First-principles data

GaIn₂PAs₂ (Imm2), substitutional titanium impurity at the indium site (Ti_In) (next to 4 As), site fraction 1/10; PBE; ΔE_sub: 0.0 eV
ordered AlP₀.₅Sb₀.₅(112̄0) (R3m), 12.4 Å slab; PBE; E_vac − E_CBM: 4.2 eV
cinnabar HgTe, substitutional iodine impurity at the tellurium site (I_Te), site fraction 1/12; PBEsol; lattice constant a: 4.480 Å; unit cell dimension c: 10.36 Å; average nearest-neighbor distance at the 4-coordinate dopant site: 3.189 Å; relative change in volume per atom: 0.117 %
MoTiS₂Se₂ (P3m1); rVV10 (remark: doubtful); electronic density of states near the Fermi level (within about 0.4 eV): 0.281 states/eV per atom
C(110) (Fd3̄m), 20.1 Å film with H-terminated surfaces; HSE06@PBE; calculated minimum vertical band gap: 2.682 eV [expt.: bulk C (diamond, Fd-3m): smallest direct gap = 7.3 eV]
PdFe (R3̄m), substitutional nickel impurity at the iron site (Ni_Fe), site fraction 1/16; PBEsol; ΔE_sub: -0.2 eV
Mo, slab model of the (111) surface, ~8 Å thick; vdW-DF2; work function Φ: 3.8 eV
NbWMoSi6 (Fmm2), neutral Si vacancy (next to 1 Mo, 1 Nb, 5 Si and 3 W), 27-atom cell, from the pure elements; rSCAN (remark: doubtful: it includes the strain energy of another functional's geometry); ΔEf: 2.9 eV
Co2ZrSi2 (I4/mmm), (100) surface, 3.7 Å film; MACE-MPA-0 (machine-learned potential); E_surf: 2.3 J m-2
Al4SnO8 (C2/m), neutral O vacancy (next to 1 Al), 26-atom cell; PBE0; calculated largest gap near EF: 3.981 eV; calculated electronic gap between occupied and empty levels: 3.981 eV
Cu₂Ca₃O₄Cl₂(101) (I4/mmm), 11.5 Å slab; r2SCAN (remark: doubtful); electronic density of states near the Fermi level (within about 0.2 eV): 0.177 states/eV per atom
AlGa₂As₃ (P3m1); PBE; lattice constant a: 4.063 Å; unit cell dimension c: 9.932 Å